First-principles data

α-CsCl by AM05 → theoretical E$_g$^dir 5.131 eV [experimental value: band gap = 8.0 eV]
NaTl$_3$Li$_4$S$_4$ [P-43m] by HSE → theoretical E$_g$^dir 2.017 eV